First-principles data

At the GGA-PBEsol level, the band of the bend of CH bonded to two C and Hf (the 7th highest in wavenumber of 7 such; 2 modes per cell) at the reacting site after the step O-H* + Hf(MeCp)2Me(OMe) → O-Hf(MeCp)Me(OMe)* + MeCpH on α-cristobalite SiO2(101) surface with 4.9 single silanol groups per nm² (simulation cell of 1.6 nm²) (remark: not checked against measurements; the product may have lower forms) shows a surface-normal component of the infrared intensity per cell of 31 km/mol.